DFT results

cubic cobalt aluminide (Pm-3m), Al randomly substituted for Co, defect site fraction 6.1/100 overall, 12% on Co sites, spin-polarized with FM initial guess | LDA on PBEsol geometries | mean absolute local magnetic moment: 0.00 Bohr magnetons | max. abs. site magnetic moment: 0.03 Bohr magnetons